First-principles data

We ran PET-MAD-S 1.6 (machine-learned potential) on RaAgSF (P4/nmm) and found that its formation enthalpy is -2.21 eV atom⁻¹.
We ran r²SCAN on Al3GaN2As2 (Cmm2, orthorhombic) and found that its formation enthalpy is -0.60 eV atom⁻¹.
We ran MS0 on NaBeSb (P63/mmc, hexagonal) and found that its formation enthalpy is -0.23 eV atom⁻¹.
We ran r²SCAN on TaPt (Pmma, orthorhombic) and found that its formation enthalpy is -0.66 eV atom⁻¹.
We ran SevenNet-l3i5 (machine-learned potential) on BiPO4 (Cmcm, orthorhombic) and found that its formation enthalpy is -1.95 eV atom⁻¹. Experiment gives BiPO4 (monoclinic, P21/c) a formation enthalpy of -1173 kJ/mol.
When Mg3ZnO4 (Pmm2, orthorhombic) is calculated with optB86b-vdW (remark: doubtful: it includes the strain energy of another functional's geometry), the formation enthalpy is -2.57 eV atom⁻¹.
When LaBN2 (R-3m, rhombohedral) is calculated with LDA (remark: doubtful: it includes the strain energy of another functional's geometry), the formation enthalpy is -1.43 eV atom⁻¹.
When Ni3AgAu2In6 (R-3, rhombohedral) is calculated with PBEsol, the formation enthalpy is -0.13 eV atom⁻¹.